Calculated properties

compound, space group, theory, result
NbV2O6, "P1, no. 1", r²SCAN+U, density 4.69 g/cm³; energy above the convex hull of competing phases 69 meV/atom
TiAgAu2P5, Pmmm, r²SCAN+rVV10, density 7.04 g/cm³; energy above the convex hull of competing phases 200 meV/atom; E_coh per atom 3.90 eV/atom; D(E_F) 0.41 per eV per atom
NaSr7Ti4V4N16, "Cm, no. 8", r2SCAN, density 4.64 g/cm³; energy above the convex hull of competing phases 60 meV/atom; E_coh per atom 5.39 eV/atom; D(E_F) 0.05 per eV per atom
Cs3CI2, R-3c, r2SCAN, density 3.62 g/cm³; energy above the convex hull of competing phases 110 meV/atom; E_coh per atom 3.12 eV/atom